Computed values

α-aluminum oxide, pair made of a Ca-on-Al substitution and a Cl-on-O substitution, charge +1, spin 1/2, about C1 symmetry, nucleus: Cl with 3 Al at 2.13 to 2.24 Å and 1 Ca at 2.51 Å, part of the defect, 6.03 Å from the atom with the most spin
functional: PBEsol on HSE06 geometries
³⁵Cl quadrupole coupling constant: 15.8 MHz
integrated spin magnetization in the atom's Voronoi volume: 0.006 electrons